Computed values

* Fe3Ni(0001) slab (space group #166), thickness t = 5.7 Å: HISS (remark: doubtful: it includes the strain energy of another functional's geometry) surface energy σ 1.86 J/m2
* Pd7Au5(100) slab (space group #12), thickness t = 12.8 Å: EAM (force field) surface energy σ 1.28 J/m2
* SnCoGe(110) slab (space group #216), thickness t = 6.2 Å: MACE-MPA-0 (machine-learned potential) surface energy σ 0.92 J/m2
* Ta5Ru6Pt(001) slab (space group #71), thickness t = 19.0 Å: optPBE-vdW (remark: doubtful: it includes the strain energy of another functional's geometry) surface energy σ 2.70 J/m2
* Ni4GeSi3(100) slab (space group #31), thickness t = 8.3 Å: HISS (remark: doubtful: it includes the strain energy of another functional's geometry) surface energy σ 1.97 J/m2
* Rb3As2(110) slab (space group #15), thickness t = 18.9 Å: r2SCAN+SOC (remark: doubtful: it includes the strain energy of another functional's geometry) surface energy σ 0.23 J/m2
* Ir2Co(100) slab (space group #12), thickness t = 18.6 Å: BLYP (remark: doubtful: it includes the strain energy of another functional's geometry) surface energy σ 2.20 J/m2
* SrPt2GaAl(100) slab (space group #119), thickness t = 4.2 Å: WC (remark: doubtful: it includes the strain energy of another functional's geometry) surface energy σ 1.28 J/m2
* NbRu2Al (space group P4/mmm), (110) surface, 4.4 Å film: r²SCAN surface energy σ 2.41 J/m2
* Mg5In(100) slab (space group #38), thickness t = 9.7 Å: LDA (remark: doubtful: it includes the strain energy of another functional's geometry) surface energy σ 0.79 J/m2
* ZrIrAs(11-20) slab (space group #187), thickness t = 8.7 Å: GGA-PBEsol surface energy σ 1.96 J/m2
* GaAlBi2(11-20) slab (space group #160), thickness t = 4.5 Å: HSE (remark: doubtful: it includes the strain energy of another functional's geometry) surface energy σ 0.33 J/m2
* Ag3Zn3Al2(010) slab (space group #12), thickness t = 4.6 Å: HSE (remark: doubtful: it includes the strain energy of another functional's geometry) surface energy σ 0.73 J/m2
* Ru2CuO6(100) slab (space group #136), thickness t = 9.0 Å: vdW-DF (remark: doubtful: it includes the strain energy of another functional's geometry) surface energy σ 1.10 J/m2
* SrCa2Zn2Ga2 (space group R-3m), (11-20) surface, 9.0 Å film: HSE (remark: doubtful: it includes the strain energy of another functional's geometry) surface energy σ 0.84 J/m2
* BaMgAu2Ga (space group I-4m2), (100) surface, 8.9 Å film: r²SCAN surface energy σ 0.79 J/m2